Calculated properties

compound, symmetry, system, theory, density of states within about 0.4 eV of the Fermi level [states/eV per atom]
MoN, P3m1, "Ge substituting for Mo, 1 in 18", HISS, 0.387
WMo2Ru5, "Fmm2, no. 42", "neutral ruthenium-on-tungsten antisite, 32 atoms per supercell", GAM, 0.933
Pd2Au2AgCu2, "C2/m, no. 12", "neutral vacant palladium site, 28 atoms per supercell", r2SCAN, 0.294
Nb4W3, "P1, no. 1", -, r2SCAN+SOC, 0.782
Ba2RuZnN, "P4/mmm, no. 123", "oxygen at the nitrogen position, 1 out of 6", HSE06, 0.446
CaMg4Au2, "P42/mnm, no. 136", -, vdW-DF-cx, 0.414
Y2NiGe2, "C2/m, no. 12", -, HSE06, 0.494
Pd5PbBi, "P4/mmm, no. 123", -, PBEsol, 0.366